compound; case; method; remark; result
initially bare bixbyite Y2O3(111), after replacing 4.6 O per nm² by 2 Br each; 1.94 nm² cell; r2SCAN+rVV10; a rebuilt layer, which a real surface needn't reach; "pre-modification mean Bader charge of surface Y that becomes bonded to 3 added Br 2.19 e; mean atoms-in-molecules (AIM) Bader charge after the modification for surface Y having 3 added Br in its coordination shell 2.15 e; d_bb(Y–O), mean over intact back bonds, before modification, surface Y bonded to 3 added Br 2.258 Å; mean Y–O back-bond length after modification, intact back bonds of surface Y bonded to 3 added Br 2.243 Å"
O/InP(110) with 0.7 O atoms nm⁻² adsorbed on the originally clean surface; surface unit cell of 1.47 nm²; r2SCAN+rVV10; this coverage is unstable against its neighbours, or a lower structure was missed; "pre-modification mean Bader charge of surface P that becomes bonded to 1 added O -0.82 e; mean atoms-in-molecules (AIM) Bader charge after the modification for surface P having 1 added O in its coordination shell 0.61 e; d_bb(P–In), mean over intact back bonds, before modification, surface P bonded to 1 added O 2.528 Å; mean P–In back-bond length after modification, intact back bonds of surface P bonded to 1 added O 2.572 Å"
hydroxylated α-Al2O3(1-102), with 4.1 terminal OH and 4.1 bridging OH per nm², after adsorbing 3.3 HF per nm²; surface unit cell of 1.22 nm²; r2SCAN+rVV10; the starting surface has a lower form; "pre-modification mean Bader charge of surface Al that becomes bonded to 1 added F 2.60 e; mean atoms-in-molecules (AIM) Bader charge after the modification for surface Al having 1 added F in its coordination shell 2.61 e; d_bb(Al–O), mean over intact back bonds, before modification, surface Al bonded to 1 added F 1.969 Å; mean Al–O back-bond length after modification, intact back bonds of surface Al bonded to 1 added F 1.919 Å"
initially bare NbN(100), after replacing 7.7 N per nm² by 3 F each; 0.78 nm² cell; r2SCAN+rVV10; "a rebuilt layer, which a real surface needn't reach; r2SCAN+rVV10's magnetism here may be an artefact; the slab may be too thin"; "average Bader charge before modification on lifted surface Nb bonded to 2 added F 1.60 e; Bader charge after modification (mean), lifted surface Nb bonded to 2 added F 1.54 e; ⟨d(Nb–N)⟩ before modification (unbroken back bonds, lifted surface Nb bound to 2 added F) 2.248 Å; average post-modification Nb–N bond distance over the unbroken backbonds of lifted surface Nb coordinated to 2 added F 2.175 Å"
initially bare β-Si3N4(10-10), after adsorbing 4.5 HBr per nm²; 1.32 nm² cell; r2SCAN+rVV10; a rebuilt layer, which a real surface needn't reach; "pre-modification mean Bader charge of surface Si that becomes bonded to 1 added Br 3.12 e; mean atoms-in-molecules (AIM) Bader charge after the modification for surface Si having 1 added Br in its coordination shell 3.10 e; d_bb(Si–N), mean over intact back bonds, before modification, surface Si bonded to 1 added Br 1.666 Å; mean Si–N back-bond length after modification, intact back bonds of surface Si bonded to 1 added Br 1.722 Å"
originally adsorbate-free Si(100) with buckled dimer rows in p(2×2) order, with 1.7 I nm⁻² added by adsorption; surface unit cell of 1.18 nm²; r2SCAN+rVV10; -; "pre-modification mean Bader charge of surface Si that becomes bonded to 1 added I -0.02 e; mean atoms-in-molecules (AIM) Bader charge after the modification for surface Si having 1 added I in its coordination shell 0.44 e; ⟨d(Si–Si)⟩ of the intact back bonds before modification for surface Si bonded to 1 of the added I atoms 2.352 Å; mean Si–Si back-bond length after modification, intact back bonds of surface Si bonded to 1 added I 2.378 Å"
initially bare anatase TiO2(001) after replacing 3.1 O per nm² with S; surface unit cell of 1.28 nm²; r2SCAN+rVV10; the starting surface has a lower form; "pre-modification mean Bader charge of surface Ti that becomes bonded to 1 added S 2.29 e; mean atoms-in-molecules (AIM) Bader charge after the modification for surface Ti having 1 added S in its coordination shell 2.23 e; d_bb(Ti–O), mean over intact back bonds, before modification, surface Ti bonded to 1 added S 1.941 Å; mean Ti–O back-bond length after modification, intact back bonds of surface Ti bonded to 1 added S 1.912 Å"
Br/GaAs(110) with 1.5 Br atoms nm⁻² adsorbed on the originally clean surface; surface unit cell of 1.35 nm²; r2SCAN+rVV10; -; "pre-modification mean Bader charge of surface Ga that becomes bonded to 1 added Br 0.68 e; mean atoms-in-molecules (AIM) Bader charge after the modification for surface Ga having 1 added Br in its coordination shell 0.91 e; d_bb(Ga–As), mean over intact back bonds, before modification, surface Ga bonded to 1 added Br 2.416 Å; mean Ga–As back-bond length after modification, intact back bonds of surface Ga bonded to 1 added Br 2.478 Å"
MgO(100) slab with 2.8 HBr per nm² adsorbed on its originally bare surface; surface unit cell of 1.41 nm²; r2SCAN+rVV10; a rebuilt layer, which a real surface needn't reach; "average Bader charge before modification on lifted surface Mg bonded to 3 added Br 1.74 e; Bader charge after modification (mean), lifted surface Mg bonded to 3 added Br 1.69 e"
initially bare Ru(10-10), after adsorbing 17.4 N per nm²; 0.92 nm² cell; r2SCAN+rVV10; "a rebuilt layer, which a real surface needn't reach; r2SCAN+rVV10's magnetism here may be an artefact"; "pre-modification mean Bader charge of surface Ru that becomes bonded to 1 added N 0.00 e; mean atoms-in-molecules (AIM) Bader charge after the modification for surface Ru having 1 added N in its coordination shell 0.21 e; ⟨d(Ru–Ru)⟩ of the intact back bonds before modification for surface Ru bonded to 1 of the added N atoms 2.654 Å; mean Ru–Ru back-bond length after modification, intact back bonds of surface Ru bonded to 1 added N 2.713 Å"
TiO2-terminated (001) face of tetragonal SrTiO3, bare to begin with, after each of 7.4 O per nm² is replaced by 2 Cl; surface unit cell of 1.21 nm²; r2SCAN+rVV10; a rebuilt layer, which a real surface needn't reach; "average Bader charge before modification on lifted surface Ti bonded to 3 added Cl 2.29 e; Bader charge after modification (mean), lifted surface Ti bonded to 3 added Cl 2.12 e; ⟨d(Ti–O)⟩ before modification (unbroken back bonds, lifted surface Ti bound to 3 added Cl) 1.956 Å; average post-modification Ti–O bond distance over the unbroken backbonds of lifted surface Ti coordinated to 3 added Cl 1.765 Å"
AlN(0001), with three F for every four top Al atoms, after adsorbing 2.0 HF per nm²; 1.00 nm² cell; r2SCAN+rVV10; "a rebuilt layer, which a real surface needn't reach; the polar slab has an unscreened field"; "pre-modification mean Bader charge of surface Al that becomes bonded to 1 added F 2.52 e; mean atoms-in-molecules (AIM) Bader charge after the modification for surface Al having 1 added F in its coordination shell 2.54 e; average bond length d_avg of unbroken back bonds to F and N (pre-modification, surface Al that bonds to 1 added F) 1.911 Å; average intact back-bond distance to F and N on the modified surface, for surface Al coordinated by 1 added F 1.871 Å"